DFT results

RuW₇ (#115) | rVV10 (remark: doubtful) | density of states within about 0.2 eV of the Fermi level: 0.733 states/eV per atom
HgMg₃ (#221) | PBE | density of states within about 0.2 eV of the Fermi level: 0.389 states/eV per atom | shear modulus (Hill average): 22.93 GPa | Young's modulus (Hill average): 60.13 GPa | elastic constant C11: 74.24 GPa | elastic constant C12: 42.46 GPa | elastic constant C44: 29.32 GPa